Simulation summary

Within mBJ, Ba2ZrHfO6 (space group P4/mmm) (remark: doubtful) is found to have an average electron effective mass of 0.64 m₀.

Within DFT-PBEsol, rhombohedral ordered CdSn<sub>0.5</sub>Ge<sub>0.5</sub>O<sub>3</sub> (space group R3, No. 146) is found to have a volumetric mass density of 7.455 g/cm3, an average nearest-neighbour interatomic distance of 1.987 angstrom, a lattice parameter a of 5.419 angstrom, a lattice parameter c of 13.46 angstrom and a mean separation ⟨d⟩ between cadmium and its 6 closest neighbors of 2.380 angstrom.

Within DFT-PBEsol, monoclinic ordered YSc<sub>0.5</sub>Ga<sub>0.5</sub>AlN<sub>3</sub> (space group C2, No. 5) is found to have a calculated band gap of 1.0 eV.

Within DFT (LDA), a two-dimensional structure of Janus SnSSe (number of layers: 4) (remark: doubtful) is found to have an EA of 5.4 eV.

The (11-20) facet of trigonal ordered Cd<sub>0.5</sub>Zn<sub>0.5</sub>S (space group P3m1, No. 156) (7.9-Å-thick slab) was studied in DFT-PBEsol, where its average nearest-neighbour interatomic distance equals 2.329 angstrom, its film thickness measured between the outermost atomic centers equals 6.557 angstrom and its shortest interatomic distance equals 2.243 angstrom.

Within DFT-HSE06, the (100) facet of tetragonal zirconia (7.2-Å-thick slab) is found to have a calculated smallest direct gap of 5.183 eV. Measurements on ZrO2 (tetragonal, P42/nmc) find a smallest direct gap of 5.87 eV (film, nanostructure, 5 nm layers in Al2O3 nanolaminate, Al2O3 absorption subtracted, optical transmission and reflection).

The neutral Ga self-interstitial in trigonal Ga<sub>3</sub>PSb<sub>2</sub> (space group P3m1, No. 156) (supercell size: 24 atoms) was studied in DFT-PBEsol, where its maximum host-atom displacement Δr<sub>max</sub> equals 0.136 angstrom.

Within DFT-PBE, Ga substituting for Cd (site 1 of 3) in Cd3ZnSe4 (space group P3m1) (1 in 12) (remark: doubtful: it includes the strain energy of another functional's geometry) is found to have a substitution energy of 0.7 eV.